Task: estimate the PET-OMat-S (machine-learned potential) result for Al4CaCdGe2 (R-3m, No. 166).
Answer: volume 21.9 Å³ per atom

Task: estimate the r2SCAN+SOC result for KRhCl6 (R-3) (remark: doubtful: a missing or small moment may come from starting with too little spin, or none).
Answer: density of states within about 0.2 eV of the Fermi level 0.978 states/eV per atom

Q: What does GGA-PBEsol give for In2LaPt (Cmcm, No. 63)?
A: The density of states within about 0.2 eV of the Fermi level is 0.658 states/eV per atom, the shear modulus (Hill average) is 32.56 GPa, the Young's modulus (Hill average) is 87.21 GPa, the Poisson's ratio (Hill average) is 0.339, the longitudinal speed of sound in a polycrystal is 3.626 km/s and the transverse speed of sound in a polycrystal is 1.789 km/s.

Q: What does DD-r2SCANH give for SiCl3 (R-3)?
A: The calculated band gap is 8.50 eV.

Q: What does rVV10 give for Ca2CdZnO2S2 (P3m1) (remark: without LO-TO splitting)?
A: The highest zone-center phonon frequency is 566 cm⁻¹.

Q: What does HSE06 hybrid DFT give for NbPdSi (Pnma) (-2.4% biaxial strain in the (010) plane)?
A: The energy relative to the unstrained cell is 13.44 meV/atom and the mean in-plane stress, positive in tension is -6.462 GPa.

Q: What does PET-MAD-S 1.6 (machine-learned potential) give for Hg3Pb2S4Se (R3m, No. 160)?
A: The formation energy is -0.33 eV per atom.

Q: What does r2SCAN meta-GGA give for Ti2W5 (Fmmm, No. 69)?
A: The volume is 16.0 Å³ per atom.

Task: estimate the r2SCAN meta-GGA result for Al2C2Mo5N (R-3m, No. 166) (at 5 GPa).
Answer: density of states within about 0.2 eV of the Fermi level 0.826 states/eV per atom

Q: What does TASK give for CsI4MgRb (Cmcm, No. 63) (remark: doubtful)?
A: The hole mass (harmonic mean over directions) is 2.007 m_e.

Task: estimate the r2SCAN meta-GGA result for Ca2Ta2O7 (Fd-3m).
Answer: Poisson's ratio (Hill average) 0.232, longitudinal speed of sound in a polycrystal 6.913 km/s, transverse speed of sound in a polycrystal 4.085 km/s and elastic Debye temperature 573.4 K

Q: What does HSE06 hybrid DFT give for Ba2F6Zn (I4/mmm, No. 139)?
A: The volume is 15.4 Å³ per atom.

Task: estimate the r2SCAN meta-GGA result for AgCo4Ru2 (R3m, No. 160) (on the lattice of Ru2Co4Cu).
Answer: density of states within about 0.2 eV of the Fermi level 0.949 states/eV per atom, spin polarisation near the Fermi level -28.53 % and largest spin moment on one atom 1.882 μB

Q: What does AM05 give for AgCl6Mo (R-3, No. 148) (+2% uniaxial strain along [1-100])?
A: The density of states within about 0.2 eV of the Fermi level is 0.616 states/eV per atom, the spin polarisation near the Fermi level is 95.71 % and the largest spin moment on one atom is 0.847 μB.

Q: What does r2SCAN meta-GGA give for Al3Ge2NbO14Sr3 (P321, No. 150)?
A: The calculated band gap is 4.42 eV.

Task: estimate the HSE06 hybrid DFT result for AgBaLiSe2 (Cmme, No. 67).
Answer: bulk modulus 41 GPa

Task: estimate the r2SCAN meta-GGA result for Co2AgNi5 (P2) (+0.75% biaxial strain in the (001) plane).
Answer: lattice constant a 4.333 Å, lattice constant b 5.195 Å, lattice constant c 4.310 Å, density 9.324 g/cm³, mean distance to the nearest neighbour 2.464 Å and shortest distance from Ag to its first shell of neighbours 2.549 Å

Q: What does TASK give for barium molybdate (I4_1/a, No. 88) (at 16 GPa) (remark: doubtful)?
A: The hole mass (harmonic mean over directions) is 2.532 m_e.

Q: What does GGA-PBEsol give for CaRhS3 (Cmcm)?
A: The density of states within about 0.2 eV of the Fermi level is 0.625 states/eV per atom.

Task: estimate the r2SCAN meta-GGA result for Ni3RuY4 (I4/mmm, No. 139) (-1.5% biaxial strain in the (001) plane).
Answer: lattice constant a 4.699 Å, lattice constant c 27.41 Å, density 6.942 g/cm³, mean distance to the nearest neighbour 2.899 Å, shortest distance from Ni to its first shell of neighbours 2.888 Å and longest distance from Ni to its first shell of neighbours 2.921 Å

Task: estimate the rev-vdW-DF2 result for titanium triselenide (Cmcm, No. 63) (at 1 GPa).
Answer: density of states within about 0.2 eV of the Fermi level 0.255 states/eV per atom

Q: What does PET-OMAD-S (machine-learned potential) give for Au3BiSe4 (C2/m, No. 12) (remark: without LO-TO splitting)?
A: The highest zone-center phonon frequency is 213 cm⁻¹.

Q: What does M08-HX give for Al2As3In4Sb3 (P-4m2, No. 115) (+2.4% biaxial strain in the (001) plane) (remark: doubtful)?
A: The refractive index at 589 nm is 2.962 and the extinction coefficient at 589 nm is 0.000.

Q: What does GGA-PBEsol give for Al5Cu3NiPt (P4mm, No. 99)?
A: The volume is 12.9 Å³ per atom.

Q: What does r2SCAN meta-GGA give for AgKO2 (Pmmm, No. 47)?
A: The mean electron effective mass is 0.77 electron masses.

Q: What does HSE06 hybrid DFT give for AgPdTi8Zn2 (I4/mmm, No. 139) (+1% uniaxial strain along [001], other dimensions held)?
A: The calculated band gap is 0.00 eV.

Task: estimate the r2SCAN meta-GGA result for Ta2CoCu (I4/mmm).
Answer: formation energy 0.09 eV per atom

Q: What does r2SCAN+SOC give for CrIr2Ru (P4/mmm, No. 123) (remark: doubtful)?
A: The density of states within about 0.2 eV of the Fermi level is 0.811 states/eV per atom, the largest spin moment on one atom is 2.547 μB and the largest orbital moment on one atom, in size is 0.058 μB.

Task: estimate the HSE06 hybrid DFT result for I6KMnSnTl (R3, No. 146) (on the lattice of TlAgMnSnI6).
Answer: calculated band gap 2.08 eV

Q: What does WC give for α-ThSi2-type lanthanum disilicide?
A: The density of states within about 0.4 eV of the Fermi level is 0.533 states/eV per atom.

Task: estimate the GGA-PBEsol result for CdPb2STe2 (I4/mmm, No. 139).
Answer: volume 29.9 Å³ per atom

Q: What does r2SCAN meta-GGA give for Al5Lu4Sc (P4/mmm, No. 123) (on the lattice of Lu4ScIn5)?
A: The mean distance to the nearest neighbour is 3.195 Å and the mean distance from the Al site to its 12 nearest neighbours is 3.253 Å.